Calculated properties

WC predicts that a nanosheet of tin diselenide (in-plane uniaxial ε = +1.2%, ⊥ shortest lattice translation) has an ionization potential of 5.98 eV. PBE0@PBE predicts that a nanosheet of InGaS2 (εyy = +3%, other strain components zero, y in-plane and ⊥ shortest lattice vector) (remark: doubtful) has an ionization potential of 6.99 eV. DFT-PBE gives a sheet of GeSe (+0.8% uniaxial strain in its plane, at right angles to a shortest lattice vector) (remark: doubtful) an ionization potential of 6.05 eV. PBE0 predicts that a nanosheet of GeBiInTe4 (biaxial in-plane strain ε = -1%) (remark: doubtful) has an ionization potential of 5.47 eV. DFT-PBEsol gives a nanosheet of magnesium oxide an ionization potential of 5.28 eV. DFT (LDA) gives a nanosheet of antimony oxysulfide (in-plane uniaxial ε = +1.2%, ⊥ shortest lattice translation) an ionization potential of 5.60 eV. optB86b-vdW gives a nanosheet of MoSSe (biaxial in-plane strain ε = +2%) an ionization potential of 5.77 eV. DFT-r2SCAN predicts that a nanosheet of WMo3SSe7 (biaxial in-plane strain ε = -2%) (remark: doubtful) has an ionization potential of 5.55 eV. rSCAN gives a nanosheet of BiSbSe2Te (biaxial in-plane strain ε = +0.75%) an ionization potential of 5.87 eV. HSE06@PBE gives a nanosheet of SnGeBi4Te8 (remark: doubtful) an ionization potential of 5.31 eV. DFT (LDA) gives a nanosheet of BO2N (remark: doubtful) an ionization potential of 7.76 eV. DFT-PBEsol gives a nanosheet of ZnSnBr6 an ionization potential of 7.07 eV. DFT-PBE predicts that a sheet of Mo2SSe3 (remark: doubtful) has an ionization potential of 5.34 eV. DFT-HSE06 predicts that a nanosheet of arsenic triiodide has an ionization potential of 6.87 eV. DFT-HSE06 gives a sheet of BiSbS3 (remark: doubtful) an ionization potential of 6.64 eV. DFT-PBE predicts that a nanosheet of AuHO2 (uniaxial Δa/a0 = +1.5% at fixed transverse dimensions, with a the shortest lattice vector) (remark: doubtful) has an ionization potential of 6.36 eV. DFT-r2SCAN predicts that a nanosheet of Zr2PtSe6 has an ionization potential of 5.82 eV. DFT (LDA) gives a nanosheet of zinc oxide an ionization potential of 4.48 eV. DFT-r2SCAN predicts that a nanosheet of germanium monoxide has an ionization potential of 6.08 eV. TPSS gives a nanosheet of tin monosulfide an ionization potential of 4.45 eV. DFT-PBE gives a nanosheet of In2GaAlSe6 (biaxial in-plane strain ε = +6%) an ionization potential of 5.81 eV. DFT-PBEsol gives a nanosheet of arsenic trisulfide an ionization potential of 5.68 eV. DFT-r2SCAN predicts that a nanosheet of In2TeSe (εyy = +2%, other strain components zero, y in-plane and ⊥ shortest lattice vector) (remark: doubtful) has an ionization potential of 5.71 eV. DFT-r2SCAN predicts that a nanosheet of tin selenide (remark: doubtful) has an ionization potential of 6.43 eV. HSE06@PBE predicts that a nanosheet of HfPt2SSe5 (uniaxially strained by +1% along a shortest lattice vector) (remark: doubtful) has an ionization potential of 5.99 eV. DFT-HSE06 gives a nanosheet of BiInSe2Te an ionization potential of 6.15 eV. PBE0@PBE gives a sheet of WS2 (+1.5% uniaxial strain along a shortest lattice vector) an ionization potential of 6.32 eV. DFT (LDA) gives a nanosheet of WMoS4 (biaxial in-plane strain ε = -0.5%) an ionization potential of 6.02 eV. HSEsol predicts that a nanosheet of InScS3 (remark: doubtful) has an ionization potential of 7.35 eV. DFT-PBE predicts that a nanosheet of tungsten diselenide has an ionization potential of 5.09 eV. DFT (LDA) gives a nanosheet of thallium bromide an ionization potential of 5.43 eV. r2SCAN+D3(BJ) predicts that a sheet of In3Ga5Se8 (+2% biaxial strain in its plane) has an ionization potential of 5.98 eV.